Relaxed structures from a DFT study of S on Sb's site at the Sb core of the 90° Shockley partial in GaSb (F-43m)

They can include metastable forms and reference structures, such as a clean host or a free molecule. Learned potentials proposed many of the starting structures, and made any amorphous part.

The defect in the dipole's cell (Ga288SSb287, charge -2, net moment 1 μB), relaxed in r2SCAN:
576
Lattice="21.2393 -21.3152 0.0118 23.7565 21.3152 -0.032 0 0 17.3492" pbc="T T T"
Sb 22.115 -18.216 0.02
Ga 24.587 -17.312 0.017
Sb 16.948 -14.676 0.011
Sb 24.484 -14.655 0.011
Ga 19.458 -13.773 0.014
Ga 26.949 -13.715 0.003
Sb 11.874 -11.139 0.016
Sb 19.433 -11.108 0.011
Sb 26.919 -11.074 -0.001
Ga 21.943 -10.217 0.006
Sb 21.981 -7.557 0.008
Ga 16.979 -6.661 0.002
Ga 24.489 -6.658 0.002
Ga 31.919 -6.69 0.001
Ga 9.308 -6.631 0.018
Sb 31.99 -4.052 0.001
Sb 39.221 -4.104 0.028
Sb 9.219 -3.964 0.022
Sb 17.104 -3.997 -0.003
Sb 24.608 -4.001 0.006
Ga 34.477 -3.214 0.049
Ga 4.158 -3.108 0.021
Ga 19.655 -3.116 0.004
Ga 27.116 -3.095 -0.001
Sb 34.928 -0.628 0.008
Sb 20.005 -0.467 0.005
Sb 41.358 -0.486 -0.003
Sb 27.425 -0.446 -0.009
Ga 38.832 0.327 0.046
Ga 1.243 0.441 0.041
Ga 22.521 0.449 -0.006
Sb 38.3 2.977 -0.003
Sb 22.843 3.098 0.001
Sb 30.394 3.082 -0.006
Sb 15.511 3.236 0
Ga 33.016 3.846 0.003
Ga 25.368 4.003 0.004
Ga 40.784 3.974 -0.016
Ga 17.99 4.055 0.001
Sb 33.075 6.554 -0.004
Sb 18.063 6.688 -0.001
Sb 25.495 6.661 -0.001
Ga 28.018 7.544 0.004
Ga 35.608 7.467 -0.01
Ga 20.549 7.563 -0.005
Sb 20.575 10.208 -0.004
Sb 28.061 10.208 -0.002
Ga 15.604 11.081 -0.002
Ga 23.063 11.104 -0.009
Ga 30.582 11.086 0.007
Sb 15.574 13.719 0.014
Sb 23.029 13.757 -0.01
Sb 30.56 13.757 -0.006
Ga 18.056 14.584 0.001
Ga 25.52 14.652 -0.011
Sb 25.421 17.308 -0.015
Ga 20.412 18.176 -0.005
Sb 3.786 -0.451 0.104
Ga 8.605 0.43 0.081
Ga 14.946 0.676 0.346
Ga 12.657 0.665 1.345
Sb 13.23 -3.871 2.005
Sb 11.872 3.158 2.024
Sb 30.631 -11.082 2.139
Ga 13.175 -6.564 2.095
Ga 15.859 -3.053 2.146
Sb 31.12 -0.484 2.11
Sb 37.496 -0.542 2.132
Ga 7.027 4.059 2.124
Ga 14.281 4.155 2.132
Ga 9.415 7.605 2.095
Sb 18.363 -18.215 2.177
Ga 20.851 -17.309 2.183
Sb 20.74 -14.653 2.178
Sb 28.189 -14.616 2.153
Ga 15.643 -13.819 2.182
Ga 23.233 -13.762 2.175
Sb 15.647 -11.127 2.172
Sb 23.197 -11.106 2.172
Ga 33.13 -10.257 2.151
Ga 10.624 -10.189 2.188
Ga 18.169 -10.221 2.183
Ga 25.687 -10.201 2.171
Sb 25.718 -7.55 2.169
Sb 33.127 -7.632 2.151
Sb 10.637 -7.485 2.179
Sb 18.211 -7.546 2.189
Ga 20.739 -6.665 2.18
Ga 28.214 -6.663 2.157
Ga 35.592 -6.734 2.216
Sb 5.466 -3.975 2.199
Sb 20.865 -4.002 2.189
Sb 28.319 -4.012 2.157
Ga 23.393 -3.099 2.176
Ga 30.815 -3.128 2.163
Ga 38.037 -3.115 2.181
Ga 7.971 -3.025 2.234
Sb 16.409 -0.435 2.248
Sb 23.688 -0.446 2.187
Ga 33.71 0.31 2.238
Ga 18.901 0.441 2.208
Ga 26.22 0.464 2.162
Ga 42.539 0.45 2.155
Sb 34.296 2.951 2.195
Sb 4.593 3.1 2.175
Sb 19.141 3.098 2.173
Sb 26.61 3.107 2.172
Ga 36.929 3.811 2.159
Ga 21.638 3.995 2.174
Ga 29.178 3.978 2.184
Sb 36.881 6.53 2.155
Sb 29.281 6.646 2.172
Sb 21.759 6.651 2.166
Sb 14.345 6.766 2.163
Ga 31.839 7.473 2.185
Ga 16.839 7.575 2.162
Ga 24.259 7.556 2.168
Sb 16.849 10.208 2.163
Sb 24.305 10.215 2.164
Sb 31.869 10.175 2.168
Ga 19.333 11.083 2.167
Ga 26.81 11.112 2.165
Sb 19.299 13.722 2.169
Sb 26.792 13.775 2.162
Ga 21.77 14.634 2.159
Ga 29.302 14.674 2.168
Sb 21.672 17.282 2.156
Ga 24.136 18.189 2.153
Sb 23.803 20.847 2.167
Sb 35.598 -4.108 2.257
Ga 5.092 0.457 2.256
Sb 7.684 -0.359 2.419
Sb 12.665 -0.383 3.875
Ga 12.082 -2.982 4.228
Ga 38.829 0.41 4.196
Ga 10.667 4.116 4.223
Sb 10.652 6.745 4.248
Sb 16.971 -14.663 4.345
Sb 24.476 -14.657 4.345
Ga 19.477 -13.768 4.348
Ga 26.954 -13.763 4.337
Sb 19.448 -11.106 4.345
Sb 26.908 -11.116 4.335
Ga 14.391 -10.177 4.33
Ga 21.955 -10.218 4.342
Ga 29.39 -10.238 4.316
Sb 21.994 -7.558 4.341
Sb 29.391 -7.607 4.325
Sb 14.411 -7.479 4.305
Ga 31.888 -6.815 4.318
Ga 24.497 -6.655 4.337
Sb 31.905 -4.202 4.311
Sb 39.234 -4.063 4.338
Sb 24.623 -4 4.335
Ga 27.132 -3.102 4.325
Sb 27.42 -0.452 4.322
Sb 41.363 -0.468 4.318
Ga 29.939 0.41 4.279
Ga 1.26 0.455 4.344
Sb 30.439 3.045 4.348
Sb 15.426 3.103 4.277
Sb 22.855 3.1 4.344
Sb 38.334 3.052 4.323
Sb 8.201 3.231 4.328
Ga 17.912 3.987 4.332
Ga 25.381 4.006 4.34
Ga 40.831 3.99 4.314
Sb 18.027 6.642 4.33
Sb 25.509 6.67 4.334
Ga 20.519 7.528 4.332
Ga 35.629 7.479 4.326
Ga 13.125 7.615 4.331
Ga 28.034 7.563 4.333
Sb 13.119 10.238 4.331
Sb 20.56 10.177 4.33
Sb 28.087 10.234 4.33
Ga 15.619 11.062 4.338
Ga 23.046 11.09 4.331
Ga 30.618 11.123 4.332
Sb 15.603 13.688 4.347
Sb 23.018 13.744 4.328
Sb 30.627 13.817 4.327
Ga 18.063 14.612 4.335
Ga 25.506 14.64 4.327
Sb 25.401 17.295 4.324
Ga 20.435 18.192 4.325
Sb 22.116 -18.209 4.355
Ga 24.592 -17.308 4.355
Sb 11.881 -11.13 4.352
Ga 16.957 -6.618 4.356
Ga 9.393 -6.514 4.358
Sb 17.046 -3.944 4.368
Sb 9.418 -3.799 4.362
Ga 34.333 -3.268 4.431
Ga 4.126 -3.118 4.355
Ga 19.621 -3.093 4.355
Sb 3.771 -0.458 4.36
Sb 19.972 -0.444 4.439
Ga 15.149 0.428 4.395
Ga 22.516 0.45 4.39
Ga 33.077 3.832 4.391
Sb 33.098 6.545 4.373
Ga 8.791 0.664 4.695
Sb 33.895 -0.67 4.822
Ga 11.073 0.654 5.699
Sb 31.283 -0.629 6.297
Sb 37.778 -0.49 6.424
Sb 11.813 3.148 6.372
Ga 9.424 7.585 6.439
Sb 18.361 -18.212 6.528
Ga 20.852 -17.313 6.529
Sb 20.739 -14.655 6.523
Sb 28.184 -14.608 6.523
Ga 15.699 -13.762 6.512
Ga 23.233 -13.767 6.519
Sb 15.674 -11.088 6.497
Sb 23.194 -11.109 6.515
Sb 30.633 -11.092 6.482
Ga 10.626 -10.19 6.521
Ga 18.194 -10.207 6.511
Ga 25.683 -10.21 6.503
Ga 33.119 -10.229 6.512
Sb 25.711 -7.56 6.507
Sb 33.118 -7.604 6.513
Sb 10.637 -7.489 6.524
Sb 18.233 -7.542 6.506
Ga 35.613 -6.785 6.532
Ga 20.758 -6.662 6.51
Ga 28.206 -6.686 6.497
Ga 13.171 -6.567 6.495
Sb 5.438 -4.005 6.513
Sb 20.887 -4.004 6.506
Sb 28.292 -4.042 6.5
Sb 13.218 -3.872 6.485
Ga 30.785 -3.214 6.462
Ga 37.994 -3.156 6.489
Ga 7.931 -3.053 6.511
Ga 23.417 -3.101 6.507
Sb 23.769 -0.454 6.528
Ga 26.291 0.464 6.514
Ga 42.568 0.457 6.482
Sb 4.587 3.114 6.517
Sb 19.11 3.09 6.506
Sb 26.622 3.112 6.506
Ga 14.297 4.016 6.463
Ga 21.621 3.984 6.502
Ga 29.182 3.988 6.488
Ga 37.048 3.957 6.511
Ga 7.033 4.07 6.525
Sb 21.749 6.644 6.501
Sb 36.948 6.63 6.499
Sb 14.323 6.667 6.482
Sb 29.282 6.655 6.501
Ga 16.811 7.537 6.498
Ga 24.251 7.547 6.497
Ga 31.833 7.498 6.519
Sb 16.839 10.179 6.506
Sb 24.299 10.206 6.497
Sb 31.866 10.191 6.506
Ga 19.326 11.062 6.495
Ga 26.804 11.099 6.495
Sb 19.305 13.705 6.488
Sb 26.779 13.759 6.494
Ga 21.773 14.637 6.498
Ga 29.286 14.65 6.486
Sb 21.681 17.29 6.494
Ga 24.148 18.201 6.498
Sb 23.858 20.866 6.506
Sb 35.591 -4.162 6.553
Ga 15.81 -3.012 6.56
Sb 7.341 -0.436 6.62
Ga 18.661 0.448 6.593
Ga 4.859 0.451 6.571
Sb 34.527 3.019 6.578
Sb 16.061 -0.35 6.746
Ga 35.307 0.444 6.761
Sb 11.073 -0.414 8.206
Sb 14.446 -7.531 8.643
Sb 39.231 -4.104 8.635
Ga 11.715 -3.009 8.555
Sb 27.577 -0.453 8.631
Ga 30.183 0.433 8.579
Ga 38.914 0.413 8.602
Sb 30.473 3.081 8.638
Ga 10.68 4.096 8.561
Sb 10.643 6.725 8.608
Ga 13.126 7.578 8.648
Sb 22.115 -18.211 8.705
Ga 24.589 -17.31 8.697
Sb 16.968 -14.654 8.691
Sb 24.485 -14.652 8.689
Ga 19.476 -13.761 8.694
Ga 26.951 -13.713 8.68
Sb 11.882 -11.123 8.695
Sb 19.444 -11.096 8.688
Sb 26.922 -11.07 8.676
Ga 14.404 -10.213 8.671
Ga 21.953 -10.209 8.684
Ga 29.414 -10.193 8.651
Sb 21.992 -7.548 8.685
Sb 29.438 -7.549 8.666
Ga 16.984 -6.655 8.679
Ga 24.501 -6.652 8.68
Ga 31.931 -6.68 8.68
Ga 9.309 -6.631 8.692
Sb 9.219 -3.963 8.697
Sb 17.108 -3.992 8.673
Sb 24.627 -3.992 8.681
Sb 31.985 -4.034 8.674
Ga 4.16 -3.107 8.701
Ga 19.66 -3.112 8.679
Ga 27.143 -3.09 8.668
Sb 20.012 -0.463 8.679
Sb 41.407 -0.472 8.659
Ga 22.532 0.449 8.668
Sb 38.339 3.041 8.687
Sb 8.264 3.111 8.663
Sb 22.845 3.099 8.671
Sb 15.508 3.236 8.674
Ga 33.097 3.837 8.72
Ga 25.369 4.005 8.663
Ga 40.834 3.997 8.679
Ga 17.985 4.058 8.673
Sb 33.104 6.552 8.683
Sb 18.059 6.691 8.668
Sb 25.493 6.663 8.667
Ga 28.016 7.546 8.664
Ga 35.628 7.49 8.669
Ga 20.545 7.564 8.668
Sb 13.12 10.208 8.656
Sb 20.575 10.208 8.668
Sb 28.061 10.209 8.666
Ga 15.612 11.056 8.678
Ga 23.062 11.106 8.666
Ga 30.581 11.093 8.666
Sb 15.592 13.688 8.699
Sb 23.031 13.759 8.667
Sb 30.559 13.763 8.662
Ga 18.067 14.576 8.65
Ga 25.521 14.654 8.666
Sb 25.424 17.31 8.667
Ga 20.423 18.179 8.658
Ga 34.502 -3.277 8.773
Sb 3.793 -0.45 8.798
Ga 1.254 0.448 8.752
Ga 8.603 0.431 8.759
Ga 14.941 0.676 9.021
Sb 35.041 -0.702 9.192
Ga 12.654 0.664 10.02
Sb 37.607 -0.664 10.627
Sb 13.231 -3.87 10.68
Sb 11.87 3.156 10.7
Sb 28.189 -14.613 10.831
Sb 30.628 -11.078 10.82
Ga 25.691 -10.197 10.849
Ga 33.122 -10.248 10.837
Sb 33.114 -7.617 10.845
Sb 25.726 -7.545 10.848
Ga 28.223 -6.656 10.836
Ga 13.176 -6.561 10.772
Sb 28.322 -4.004 10.84
Ga 38.038 -3.267 10.82
Ga 15.859 -3.052 10.82
Ga 23.403 -3.096 10.848
Sb 23.733 -0.447 10.84
Ga 26.291 0.456 10.794
Sb 19.14 3.101 10.844
Sb 26.617 3.107 10.822
Ga 21.637 3.998 10.843
Ga 29.18 3.974 10.814
Ga 7.029 4.061 10.802
Ga 14.28 4.152 10.807
Sb 36.875 6.527 10.836
Sb 29.282 6.647 10.822
Sb 21.757 6.654 10.838
Sb 14.347 6.762 10.838
Ga 31.827 7.513 10.833
Ga 9.414 7.607 10.773
Ga 16.843 7.563 10.84
Ga 24.258 7.557 10.837
Sb 16.856 10.192 10.842
Sb 24.304 10.216 10.837
Sb 31.862 10.202 10.83
Ga 19.334 11.084 10.837
Ga 26.81 11.111 10.835
Sb 19.299 13.725 10.834
Sb 26.792 13.773 10.837
Ga 21.77 14.635 10.835
Ga 29.302 14.674 10.84
Sb 21.665 17.285 10.831
Ga 24.13 18.192 10.832
Sb 18.368 -18.215 10.876
Ga 20.858 -17.309 10.873
Sb 20.74 -14.654 10.862
Ga 15.643 -13.826 10.861
Ga 23.234 -13.76 10.855
Sb 15.646 -11.131 10.851
Sb 23.201 -11.103 10.85
Ga 10.625 -10.183 10.866
Ga 18.168 -10.223 10.859
Sb 10.639 -7.481 10.856
Sb 18.212 -7.547 10.865
Ga 35.604 -6.815 10.91
Ga 20.741 -6.664 10.855
Sb 5.467 -3.975 10.876
Sb 20.872 -4 10.862
Ga 30.82 -3.133 10.851
Ga 7.972 -3.026 10.911
Sb 31.149 -0.49 10.865
Sb 16.408 -0.435 10.918
Ga 18.899 0.444 10.876
Ga 42.486 0.445 10.873
Ga 5.099 0.458 10.944
Sb 4.596 3.101 10.854
Ga 36.916 3.805 10.858
Sb 23.769 20.848 10.863
Sb 35.6 -4.191 10.962
Sb 34.277 2.929 10.966
Sb 7.688 -0.36 11.1
Ga 33.666 0.29 11.199
Sb 12.668 -0.383 12.55
Ga 12.083 -2.981 12.903
Ga 10.668 4.113 12.899
Sb 10.653 6.742 12.924
Sb 22.126 -18.208 13.037
Ga 24.601 -17.3 13.034
Sb 16.941 -14.698 13.028
Sb 24.486 -14.647 13.023
Ga 19.454 -13.789 13.028
Ga 26.964 -13.743 13.014
Sb 11.879 -11.135 13.03
Sb 19.435 -11.123 13.021
Sb 26.928 -11.09 13.012
Ga 14.386 -10.183 13.008
Ga 21.946 -10.225 13.019
Ga 29.412 -10.192 12.995
Sb 21.991 -7.564 13.017
Sb 14.41 -7.484 12.981
Sb 29.432 -7.547 13.006
Ga 24.496 -6.654 13.013
Ga 31.93 -6.699 13.014
Ga 16.954 -6.621 13.031
Ga 9.393 -6.512 13.033
Sb 31.968 -4.051 13.024
Sb 39.231 -4.087 13.026
Sb 24.624 -3.998 13.012
Sb 17.046 -3.946 13.041
Sb 9.42 -3.799 13.038
Ga 4.122 -3.121 13.031
Ga 19.62 -3.093 13.025
Ga 27.134 -3.093 13.01
Sb 3.76 -0.461 13.037
Sb 41.176 -0.488 12.977
Sb 27.422 -0.442 12.998
Ga 38.522 0.327 13.048
Ga 22.524 0.449 13.037
Ga 1.246 0.451 13.028
Ga 29.929 0.472 12.996
Sb 38.277 2.998 13.014
Sb 15.429 3.101 12.951
Sb 22.857 3.1 13.007
Sb 30.39 3.101 13.012
Sb 8.204 3.228 13.004
Ga 17.916 3.984 13.007
Ga 25.383 4.003 12.999
Ga 40.796 3.95 13.005
Sb 18.031 6.639 13.009
Sb 33.063 6.622 13.024
Sb 25.509 6.667 13
Ga 20.521 7.532 13.007
Ga 35.617 7.472 13.01
Ga 13.124 7.609 13.005
Ga 28.034 7.557 12.996
Sb 13.119 10.23 13.005
Sb 20.559 10.184 13.006
Sb 28.086 10.23 12.998
Ga 15.624 11.03 13.02
Ga 23.046 11.089 13.006
Ga 30.613 11.132 13.002
Sb 15.613 13.65 13.041
Sb 23.014 13.744 13.005
Sb 30.625 13.822 13
Ga 18.063 14.593 13.009
Ga 25.504 14.637 13.002
Sb 25.395 17.292 13.001
Ga 20.419 18.193 12.997
Ga 34.417 -3.113 13.088
S 34.585 -0.726 13.128
Sb 19.976 -0.444 13.099
Ga 15.152 0.427 13.068
Ga 32.985 3.95 13.061
Ga 8.799 0.663 13.371
Ga 11.079 0.655 14.375
Sb 11.817 3.147 15.047
Sb 31.117 -0.489 15.138
Ga 42.462 0.424 15.138
Ga 14.302 4.012 15.137
Ga 9.425 7.587 15.111
Sb 18.346 -18.231 15.203
Ga 20.841 -17.323 15.201
Sb 20.732 -14.664 15.197
Sb 28.187 -14.607 15.196
Ga 15.63 -13.834 15.19
Ga 23.228 -13.768 15.192
Sb 15.641 -11.14 15.17
Sb 23.194 -11.109 15.188
Sb 30.633 -11.09 15.155
Ga 10.622 -10.19 15.197
Ga 18.165 -10.238 15.186
Ga 25.686 -10.201 15.177
Ga 33.117 -10.229 15.18
Sb 18.217 -7.566 15.18
Sb 33.114 -7.603 15.186
Sb 10.636 -7.489 15.198
Sb 25.718 -7.548 15.181
Ga 35.594 -6.762 15.181
Ga 20.743 -6.676 15.182
Ga 28.214 -6.655 15.175
Ga 13.17 -6.567 15.17
Sb 35.613 -4.137 15.211
Sb 5.439 -4.01 15.187
Sb 20.874 -4.014 15.178
Sb 28.311 -4.005 15.184
Sb 13.219 -3.873 15.159
Ga 38.05 -3.172 15.209
Ga 7.931 -3.055 15.185
Ga 23.403 -3.108 15.179
Ga 30.805 -3.126 15.19
Ga 15.811 -3.012 15.233
Sb 23.736 -0.458 15.189
Ga 33.698 0.223 15.151
Ga 4.865 0.45 15.238
Ga 26.243 0.471 15.174
Sb 34.259 2.901 15.157
Sb 4.594 3.113 15.191
Sb 19.116 3.088 15.181
Sb 26.597 3.116 15.18
Ga 36.892 3.779 15.188
Ga 21.628 3.982 15.174
Ga 29.146 4.005 15.182
Ga 7.038 4.072 15.198
Sb 36.869 6.508 15.176
Sb 21.753 6.643 15.174
Sb 14.327 6.662 15.155
Sb 29.268 6.668 15.177
Ga 16.815 7.531 15.179
Ga 24.257 7.541 15.171
Ga 31.812 7.528 15.196
Sb 16.843 10.172 15.193
Sb 24.301 10.201 15.171
Sb 31.856 10.211 15.181
Ga 19.325 11.069 15.175
Ga 26.807 11.091 15.17
Sb 19.296 13.713 15.178
Sb 26.78 13.753 15.167
Ga 21.764 14.638 15.172
Ga 29.286 14.645 15.164
Sb 21.664 17.292 15.171
Ga 24.132 18.201 15.169
Sb 23.791 20.86 15.16
Sb 37.513 -0.606 15.321
Sb 7.345 -0.438 15.29
Ga 18.669 0.446 15.262
Sb 16.066 -0.35 15.417
Sb 11.077 -0.414 16.881
Ga 11.716 -3.01 17.229
Ga 10.682 4.096 17.234
Ga 14.394 -10.224 17.342
Ga 29.409 -10.197 17.324
Sb 29.429 -7.555 17.338
Sb 14.442 -7.539 17.314
Ga 29.951 0.451 17.305
Sb 8.267 3.11 17.336
Sb 10.645 6.725 17.28
Ga 13.128 7.575 17.316
Sb 13.122 10.203 17.32
